Computed values

With r2SCAN+rVV10 with HSE06 band edges, we obtain for Fm-3m CaSe(100) on R-3c GaBO3(10-11) a valence band discontinuity ΔEv (positive if higher in CaSe) of 3.27 eV and a conduction band discontinuity ΔEc (positive if higher in CaSe) of -0.19 eV.